Computed values

o-HfO₂ (No. 29), Si_Hf–V_O, S = 1/2 center of charge +1 and roughly C1 symmetry, on the O site coordinated by 4 Hf at 2.18 Å on average; DD-PBE0 on HSE06 geometries (remark: the electron may be partly the host's own); total hafnium spin population 0.68 electrons; total oxygen spin population 0.32 electrons; total silicon spin population 0.00 electrons